{"formula": "Sc3S4", "sg": "C2/m, No. 12", "case": "dilute C replacing S (C_S)", "xc": "r2SCAN", "enthalpy of solution at saturation [eV]": 1.02, "solute relaxation volume [Å³ per solute atom]": -5.1}
{"formula": "SbAsTeSe2", "sg": "R3m, No. 160", "case": "F replacing Te (F_Te), in the growth that favours it most", "xc": "r²SCAN+rVV10 with HSE06 band edges", "remark": "further charges may be stable", "E_form (E_F at midgap) [eV]": 1.21}
{"formula": "SrCa3Sn2", "sg": "Pmc2_1, No. 26", "case": "(011) surface, top layer Sr, then CaSn, from the bulk band edges", "xc": "HSE06", "electron affinity χ [eV]": 2.1}
{"formula": "Gd6MoO12", "sg": "R-3, No. 148", "case": "(11-20) surface, top layer Gd, then O, from the bulk band edges", "xc": "r2SCAN", "IP [eV]": 4.0}
{"formula": "InAl2As3", "sg": "Cc", "case": "self-trapped hole", "xc": "r²SCAN+rVV10", "remark": "no self-trapped carrier was found", "polaron binding energy [eV]": 0.00}
{"formula": "HgCd3Cl8", "sg": "R-3m, No. 166", "case": "Cl interstitial (Cl_i), in equilibrium with the phases into which the crystal would decompose", "xc": "r²SCAN+rVV10 with HSE06 band edges", "E_form at the VBM (q = +2) [eV]": 1.40, "E_form at the VBM (q = +1) [eV]": 0.81, "E_form at the VBM (q = 0) [eV]": 2.58, "E_form at the VBM (q = -1) [eV]": 4.62}
{"formula": "Ca(SCN)2", "sg": "C2/c", "case": "F on S's site, in equilibrium with the phases into which the crystal would decompose", "xc": "r²SCAN with HSE06 band edges", "remark": "further charges may be stable", "E_form at the VBM (q = +1) [eV]": 2.21, "E_form at the VBM (q = -1) [eV]": 3.96}
{"formula": "hexagonal lanthanum(III) oxide", "sg": "P-3m1, No. 164", "case": "Hf replacing La (Hf_La)", "xc": "HSE06", "spin magnetic moment in the +1 charge state [Bohr magnetons]": 0, "spin magnetic moment in the -1 charge state [Bohr magnetons]": 0}
{"formula": "barium silicofluoride", "sg": "R-3m, No. 166", "case": "As replacing Si (As_Si), in the growth that favours it most", "xc": "r²SCAN with HSE06 band edges", "remark": "further charges may be stable", "E_form (E_F at midgap) [eV]": 0.64}
{"formula": "Cu5Zn2Ga2", "sg": "C2/m, No. 12", "case": "(31-2) surface, top layer Cu5Zn2Ga2, then Cu5Zn2Ga2", "xc": "r2SCAN", "work function φ [eV]": 4.7}
{"formula": "Rb2CuTaSe4", "sg": "Fddd, No. 70", "case": "W replacing Ta (W_Ta)", "xc": "r²SCAN+rVV10 with HSE06 band edges", "unpaired-spin count for q = +1": 0.00, "unpaired-spin count for q = 0": 1, "unpaired-spin count for q = -1": 2}
{"formula": "LaGaOS2", "sg": "Pbcm", "case": "La vacancy, in the growth that favours it most", "xc": "r²SCAN with HSE06 band edges", "remark": "further charges may be stable", "E_form at the VBM (q = +3) [eV]": 0.10, "E_form at the VBM (q = +1) [eV]": 1.15, "E_form at the VBM (q = -1) [eV]": 2.68, "E_form at the VBM (q = -3) [eV]": 4.88}
{"formula": "wurtzite AlN", "sg": "P63mc", "case": "Gd on Al's site", "xc": "r²SCAN with HSE06 band edges", "ZPL of the conduction-band-to-defect transition (initial charge state +1) [eV]": 5.03, "relaxation energy for electron capture in charge state +1 [eV]": 0.68, "mean phonon energy ħω for electron capture at q = +1 [meV]": 71, "S (Huang–Rhys, lower bound) for e⁻ capture at q = +1": 9.6, "classical ΔE_b for nonradiative electron capture at charge +1 [eV]": 6.92, "luminescence peak if a centre of charge +1 captures an electron radiatively [eV]": 4.35}
{"formula": "Ta5N6", "sg": "P63/mcm", "case": "neutral N vacancy, N-rich", "xc": "r2SCAN", "unrelaxed defect formation energy [eV]": 3.16, "change in net magnetic moment [Bohr magnetons]": 0.0}
{"formula": "C6H8Ag2N4O6S", "sg": "P-1, No. 2", "case": "(100) surface, top layer H, then O (out of HO), H (out of HO) and O, from the bulk band edges", "xc": "HSE06", "electron affinity χ [eV]": 3.8}
{"formula": "Rb2MnTe2", "sg": "Ibam, No. 72", "case": "(130) surface, top layer Rb, then a half-occupied layer of Te and RbTe", "xc": "r²SCAN+rVV10", "bulk CBM minus lowest unoccupied surface-state energy [eV]": 0.12, "scalar surface stress ½ Tr f (positive if tensile) [N/m]": 0.1}
{"formula": "Ba6Y2Ti4O17", "sg": "P6_3/mmc, No. 194", "case": "(10-10) surface, top layer Ba2O4 (out of Ba4Ti4O6), then 2 O, Ba2Ti4O2 (out of Ba4Ti4O6) and 8 O, from the bulk band edges", "xc": "HSE06", "IP [eV]": 6.5}
{"formula": "SrMg2As2", "sg": "P-3m1", "case": "(0001) surface, ending in Mg over As, from the bulk band edges", "xc": "HSE06", "electron affinity χ [eV]": 2.2}
{"formula": "Bi2Si3O9", "sg": "P63/m", "case": "interstitial O", "xc": "HSE06", "remark": "further charges may be stable", "ε(0/-) − E_v [eV]": 1.70, "E_c − ε(0/-) [eV]": 3.38, "ε(-/2-) − E_v [eV]": 2.35, "E_c − ε(-/2-) [eV]": 2.73}
{"formula": "LaBiCu2O2S2", "sg": "P4mm, No. 99", "case": "F replacing S (F_S), site 1b at 0.5 0.5 0.83, in the growth that favours it most", "xc": "r²SCAN with HSE06 band edges", "E_form at the VBM (q = +1) [eV]": 0.59, "E_form at the VBM (q = 0) [eV]": 2.01, "E_form at the VBM (q = -1) [eV]": 3.80}
{"formula": "C2H10N2O6P2Zn2", "sg": "P2_1/c, No. 14", "case": "N monovacancy (V_N), in equilibrium with the phases into which the crystal would decompose", "xc": "r²SCAN+rVV10 with HSE06 band edges", "E_form (E_F at midgap) [eV]": 2.07}
{"formula": "Sm3MnAlS7", "sg": "P6_3, No. 173", "case": "(11-20) surface, top layer Sm, then SmS2", "xc": "r2SCAN", "specific surface energy [J m⁻²]": 0.8}
{"formula": "Na2Ca3Si6O16", "sg": "P-1", "case": "F on O's site, site 2i at 0.12 0.74 0.86", "xc": "r²SCAN with HSE06 band edges", "ε(+/-) − E_v [eV]": 4.23, "E_c − ε(+/-) [eV]": 1.86}
{"formula": "monoclinic hafnium dioxide", "case": "H interstitial next to Ba replacing Hf (H_i–Ba_Hf)", "xc": "r2SCAN", "remark": "the host may rearrange around Ba_Hf–H_i(+1)", "metastable ε(+/0) − E_v [eV]": 0.55}
{"formula": "Ta2RuPtSn2", "sg": "I-42d, No. 122", "case": "In replacing Sn (In_Sn)", "xc": "r²SCAN with HSE06 band edges", "ε(0/-) − E_v [eV]": 0.02, "E_c − ε(0/-) [eV]": 1.43}
{"formula": "Hg0.971Sr0.029Se", "sg": "F-43m, No. 216", "case": "random solid solution", "xc": "HSE06", "computed electronic band gap [eV]": 0.0}
{"formula": "HfAuGa", "sg": "P-6m2", "case": "(10-10) surface, ending in Ga over Hf", "xc": "r2SCAN", "work function φ [eV]": 4.8}
{"formula": "Ba2Pt", "sg": "P-3m1, No. 164", "xc": "r²SCAN+rVV10", "Ba–Pt nearest-neighbor distance [Å]": 3.11}
{"formula": "CuIn3P2Te2", "sg": "P-4m2, No. 115", "case": "C replacing P (C_P)", "xc": "DD-RSH-CAM", "ε(0/-) − E_v [eV]": 0.04, "E_c − ε(0/-) [eV]": 0.93}
{"formula": "CaSc2S4", "sg": "Pnma, No. 62", "case": "F replacing S (F_S), site 4c at 0.47 0.25 0.28", "xc": "r²SCAN with HSE06 band edges", "ε(+/0) − E_v [eV]": 2.24, "E_c − ε(+/0) [eV]": 0.02}
{"formula": "CaLu1.5Al0.5O4", "sg": "Pnma", "case": "random alloy", "xc": "HSE06", "computed energy gap including spin-orbit interaction [eV]": 5.26, "computed band-gap bowing [eV]": 1.40, "bowing parameter b (with SOC) [eV]": 1.58}
{"formula": "Ti4BN2", "sg": "Cmcm, No. 63", "case": "dilute O replacing N (O_N)", "xc": "r2SCAN", "enthalpy of solution at saturation [eV]": 0.03, "solute relaxation volume [Å³ per solute atom]": -0.3}